Simulation summary

r2SCAN ΔSCF predicts that a vacancy of O next to interstitial H in alpha-quartz SiO2 (space group P3221) (charge -1, atom: Si with 1 H at 1.53 Å, 3 O at 1.69 to 1.77 Å and 1 Si at 2.43 Å, 1.2 Å from the defect) (remark: such values missed their lab check; the frozen core may make Si's shifts 10 to 20% too large) has a core-level Si 2p binding-energy shift (relative to the perfect crystal) of -2.72 eV, an initial-state part of the Si 2p shift (relative to the perfect crystal) of -2.01 eV and a final-state (screening) part of the Si 2p shift (relative to the perfect crystal) of -0.71 eV. r2SCAN predicts that L12 Ni$_{3}$Ge (space group Pm-3m, #221) (r2SCAN-relaxed structure) has a mean Fermi velocity of 1.87 ×10⁵ m/s. harmonic transition-state theory on rev-vdW-DF2 predicts that dissociation of adsorbed cyclo[C(CH(CH$_{3}$)$_{2}$)CH$_{2}$CH$_{2}$CH(CH$_{3}$)CH$_{2}$CH$_{2}$] into cyclo[C(CH(CH$_{3}$)$_{2}$)CH$_{2}$CH$_{2}$CH(CH$_{3}$)CH$_{2}$CH]* and H* on Ru(10-15) (remark: this method missed its lab check on barriers) has a log10 of the forward rate constant in s⁻¹ (200 °C) of 13.0, a log10 of the forward rate constant in s⁻¹ (300 °C) of 13.1, a log10 of the forward rate constant in s⁻¹ (400 °C) of 13.1 and a log10 of the backward rate constant in s⁻¹ (300 °C, per site at unit coverages) of 5.6. HSE06 on r2SCAN geometries gives an O atom (bonded to 3 In and 1 Ga; 2.73 Å from the defect) at interstitial H (charge +1; as a hydroxyl; nearest metals In at 2.6 Å, In at 2.6 Å, Zn at 2.8 Å, Ga at 3.0 Å and Ga at 3.0 Å) in amorphous InGaZnO4 of low density (5.53 g/cm³) (remark: such values missed their lab check; a learned potential made the glass) a quadrupole coupling C_Q of ¹⁷O of -2.44 MHz. HSE06-D3(BJ)//r2SCAN+rVV10 with a ωB97M-V cluster correction gives the etch step (*Si)SiF3 + H2O(g) → *SiH + SiF3(OH)(g) (H2O breaking the last Si-Si back bond; once the site has reacted with 2 HF) on H-terminated Si(110) (one H per surface Si atom) (simulation box with 1.25 nm² in-plane area) (remark: r2SCAN+rVV10 missed its lab check on barriers; may include the relief of strain in an etched pit) a reverse barrier (from the adsorbed products) of 3.59 eV. LDA on r2SCAN geometries predicts that slip by [001] on (110) in Nb (space group Im-3m, #229) (remark: not checked against measurements) has a unstable stacking fault energy (relaxed only along the normal) of 1479 mJ/m². HSE06 on r2SCAN+rVV10 geometries gives the P21/c monoclinic phase of Hf$_{0.5}$Zr$_{0.5}$O$_{2}$ with Ti dopants occupying 12.5% of cation sites (Hf$_{14}$Zr$_{14}$Ti$_{4}$O$_{64}$ SQS supercell, one configuration, matched to the polar phase's (001) plane at +2% biaxial strain, own lowest-energy orientation) (remark: not checked against measurements) a theoretical band gap (counting any defect levels) of 4.6 eV. binary-encounter-Bethe (BEB) theory on Hartree-Fock orbitals with an ωB97M-V threshold predicts that gaseous LaI3 (name: lanthanum triiodide) (remark: not checked against measurements; Hartree-Fock's electronic state may differ from DFT's) has a total electron-impact ionization cross section at 70 eV of 20.2 Å², a total electron-impact ionization cross section at 100 eV of 18.4 Å², a total electron-impact ionization cross section at 200 eV of 13.3 Å², a total electron-impact ionization cross section at 500 eV of 7.32 Å² and a total electron-impact ionization cross section at 1000 eV of 4.31 Å². optB88-vdW//rev-vdW-DF2 predicts that Nb$_{2}$B$_{3}$ (space group Cmcm, #63) (remark: not checked against measurements) has a harmonic free energy of formation at 200 °C of -0.722 eV/atom, a harmonic free energy of formation at 300 °C of -0.719 eV/atom and a harmonic free energy of formation at 400 °C of -0.716 eV/atom. transition-state theory on RPBE with r2SCAN+rVV10's prefactor gives a single S adatom on Mo(110) (remark: the same calculation in r2SCAN+rVV10 missed its lab check on barriers) a rate per path of hopping in the easiest direction (25 °C) of 170 s⁻¹, a rate per path of hopping in the easiest direction (100 °C) of 18000 s⁻¹, a rate per path of hopping in the easiest direction (250 °C) of 3.7e+06 s⁻¹ and a rate per path of hopping in the easiest direction (400 °C) of 7e+07 s⁻¹. r2SCAN+rVV10 gives a 6-atom In cluster on monolayer WSe2 (lowest flat-lying form) a shortest In-In distance within the cluster of 2.96 Å, a shortest distance to a surface Se atom of 2.84 Å, a net Bader charge on the cluster of 0.59 e, a net Hirshfeld spin moment on the cluster of 0.0 μB and an adhesion energy against the free cluster frozen in this shape (positive if bound) of 2.19 eV. transition-state theory on optB88-vdW//r2SCAN+rVV10 (no better than guessing on published processes) predicts that the initial uptake of WF6 after the inhibitor acetylacetone (enol) (100 Pa; a full layer wherever it stays) on bare (100) face of TiN vs. amorphous SiO$_{2}$ with 4.1 OH per nm² (10 Pa precursor partial pressure) (remark: r2SCAN+rVV10 missed its lab check on sticking probabilities; first steps on ideal surfaces, not a film's selectivity; one patch of a glass that a learned potential made; the limits are for a further step that takes 1 s or no time; the slab has a lower form; this approach missed its lab check on selectivity; uptake on TiN(100) may be too high) has a lower limit of log10 of the uptake rate on TiN(100) over that on SiO2 (550 °C) of -7.8 and a upper limit of log10 of the uptake rate on TiN(100) over that on SiO2 (550 °C) of -6.2.